Calculated properties

According to r²SCAN, TaTi₂AlB₈ (P6/mmm, no. 191) has a cell volume per atom of 9 Å3/atom.
According to r²SCAN, MgZn₂In₂Se₆ (P1, no. 1) (+2% biaxial strain in the (100) plane) has a ΔE vs. the undeformed cell of 4.558 meV atom⁻¹ and a mean in-plane normal stress in the tension-positive convention of 1.355 GPa.
According to LDA, Sn2Ge3C (Cm) has a density of states N(E) averaged over approximately E_F ± 0.2 eV of 0.072 states/eV per atom.
According to PBEsol, VAs₄ (C2/c, no. 15) has a density of states N(E) averaged over approximately E_F ± 0.2 eV of 0.486 states/eV per atom, a G_VRH of 55.61 GPa, a Young's modulus (Voigt–Reuss–Hill average) of 139.7 GPa, a Poisson's ratio (Voigt–Reuss–Hill average) of 0.256, a speed of sound (longitudinal, polycrystalline) of 5.235 km s⁻¹ and a transverse sound velocity v_t of the polycrystalline aggregate of 2.997 km s⁻¹.